Computed values

Crystal, Symmetry, Case, Functional, Remark, Result, experimental value
"0.6 µm of Al3GaP4, doped to 1e15 cm⁻³", -, -, VASP (PBE), -, reverse breakdown voltage VBR 34.6 V; impact ionisation threshold for electrons 2.90 eV, -
Ca2Th3(0001) slab, No. 164, -, r²SCAN+rVV10, -, E_vac − EF 3.23 eV, -
BiCo3O6, No. 1, -, r²SCAN+U, -, magnetic moment per atom 0.40 μB per atom, -
Si co-doped with B (10^18.65 cm⁻³) and Sn (10^19.1 cm⁻³) and grown at 1150 °C, -, -, "HSE (25% exact exchange in Si, 33% in Ge) defect energies in mass action", an upper limit, log10 of the compensating charge density in e/cm³ 12, -
"ZnO, doped with 10^15 cm⁻³ Li, grown at 1050 °C with anion share 0.87", -, -, HSE (33% exact exchange) with charged-cell correction, -, acceptor transition level relative to the VBM 0.499 eV, -
"singly negative NV centre with tin on three back sites in zinc-blende SiC subjected to a lattice strain of (−0.3, −0.3, −2) percent", -, -, r²SCAN energies of spin-polarised determinants, -, ΔEST (singlet minus triplet) 0.17 eV, -
beta-sodium azide, -, -, r²SCAN+rVV10, -, density 1.93 g cm⁻³; formation energy with respect to competing phases -12 meV/atom; cohesive energy per atom 4.05 eV per atom, density 1.8 g/cm³
RhIr6Al, No. 225, -, r2SCAN, -, magnetic moment per atom 0.00 μB per atom, -
ScMg2Al20, Amm2, no spin, r2SCAN, -, volume per atom 16.6 Å³/atom, -
KZnP, P63/mmc, -, r²SCAN+rVV10, -, magnetic moment per atom 0.00 μB per atom, -
WSeBr(100) slab, No. 216, -, r2SCAN, -, ionisation potential from a semi-local functional 4.98 eV; semi-local DFT electron affinity (EA) 3.77 eV, -
MgIn2O2Cl4, No. 12, -, vdW-DF-cx, -, E_form -1.69 eV per atom, -
RbAuCl3, No. 12, -, HSE06, -, calculated bandgap 2.27 eV, -
gallium antimonate, No. 109, -, HSE06, -, calculated smallest direct gap 2.84 eV, -
LaPt4B4, P42/n, -, r2SCAN, -, volume per atom 13.8 Å³/atom, -
YRhAs(101) slab, No. 62, -, r2SCAN, -, surface formation energy 1.02 J/m², -